{"compound": "amorphous HfAl2O5", "system": "Si on Al's site", "method": "HSE06", "remark": "this method failed its lab check; a learned potential made the glass; the carrier often lies away from the defect", "σ[ε(+1/0)] over sites, level referenced to the VBM [eV]": 0.18}
{"compound": "amorphous Al60Y26Si14 oxynitride with 32% N", "method": "r2SCAN+rVV10", "remark": "a learned potential made the glass", "harmonic phonon specific heat at 100 K [J g⁻¹ K⁻¹]": 0.203, "harmonic phonon specific heat at 150 K [J g⁻¹ K⁻¹]": 0.335, "harmonic phonon specific heat at 200 K [J g⁻¹ K⁻¹]": 0.448, "harmonic phonon specific heat at 250 K [J g⁻¹ K⁻¹]": 0.540, "harmonic phonon specific heat at 300 K [J g⁻¹ K⁻¹]": 0.612, "harmonic phonon specific heat at 400 K [J g⁻¹ K⁻¹]": 0.712}
{"compound": "amorphous (ZnO)0.889(In2O3)0.111", "method": "r2SCAN+rVV10", "remark": "a learned potential made the glass; this method failed its lab check; its conductivities tend to be low", "Allen-Feldman thermal conductivity at 600 K [W/mK]": 0.873}
{"compound": "amorphous (SiO2)0.557(MgO)0.412(B2O3)0.031", "method": "r2SCAN+rVV10", "remark": "a learned potential made the glass", "mean Born effective charge of boron [e]": 2.07, "mean Born effective charge of magnesium [e]": 2.02, "mean Born effective charge of oxygen [e]": -1.66, "mean Born effective charge of silicon [e]": 3.09}
{"compound": "amorphous Hf18.18Si18.18N18.18O45.45 (at.%)", "system": "C_O, averaged over sites", "method": "HSE06", "remark": "this method missed its lab check in oxides; a learned potential made the glass; only 1 of 6 sites gave a value", "vertical (Franck–Condon) 0 → -1 transition level above the VBM [eV]": 4.64, "E_CBM − ε_vert(0→-1) [eV]": -0.37}
{"compound": "amorphous Si58N33O9 at 2.595 g/cm³", "method": "r2SCAN+rVV10", "remark": "a learned potential made the glass", "calculated pressure [GPa]": -1.9}
{"compound": "amorphous Bi46Ga40Te14 oxide", "method": "r2SCAN+rVV10", "remark": "a learned potential made the glass", "harmonic phonon specific heat at 500 K [J g⁻¹ K⁻¹]": 0.349, "harmonic phonon specific heat at 600 K [J g⁻¹ K⁻¹]": 0.359}
{"compound": "amorphous (SiO2)0.78(Sc2O3)0.165(Y2O3)0.055", "method": "a learned potential", "mass per unit volume [g/cc]": 2.828, "atomic number density ρ0 [atoms/nm³]": 71.435, "mean coordination number (CN) of cations": 4.637}